Computed values

Calculations on the reaction Ru(Me-amd)2* → Ru(CH3NC(CH3)NCH2)(Me-amd)* + H* on Ru(10-11) (Me-amd: N,N'-dimethylacetamidinate) with r2SCAN+rVV10//rev-vdW-DF2 (remark: this method puts whole depositions too far uphill) yield a reaction energy at infinite separation of the adsorbed species of -0.44 eV.
With RPBE//rev-vdW-DF2, we obtain for the reaction MoCp(CO)2(NO)* + O* → Mo(CO)2(NO)* + cyclo[CH(O)CHCHCHCH]* on Mo(321) (remark: this method puts whole depositions too far uphill) a reaction energy at infinite separation of the adsorbed species of 1.22 eV.